DFT results

Calculations on monoclinic Cs2BaSn2Te4 (space group C2/m, No. 12) with HSE06 hybrid DFT yield a lattice constant a of 19.71 Å, a lattice constant b of 4.571 Å, a lattice constant c of 9.782 Å, a density of 4.903 g/cm³, a mean distance to the nearest neighbour of 3.184 Å and a β of the conventional cell of 117.8 °.

Calculations on trigonal Ta3NbW2C3 (space group P3m1, No. 156) with r2SCAN meta-GGA yield a lattice constant a of 3.097 Å, a lattice constant c of 14.48 Å, a density of 14.35 g/cm³ and a mean distance to the nearest neighbour of 2.159 Å.